DFT results

According to DFT (r2SCAN), Co<sub>3</sub>RuGeSi<sub>3</sub> (R3) has a near-Fermi-level density of states (DOS, window half-width ≈ 0.4 eV) of 0.396 states/eV per atom, a spin polarisation in the vicinity of the Fermi level of -31.58 % and a largest single-site spin moment (m<sub>max</sub>) of 0.703 Bohr magnetons. At the DFT (PBE) level, a Ga-for-Ge substitution (site 2 of 2) in PdPtGeSi (Pm) (12.5% Ga doping) shows a near-Fermi-level density of states (DOS, window half-width ≈ 0.4 eV) of 0.272 states/eV per atom.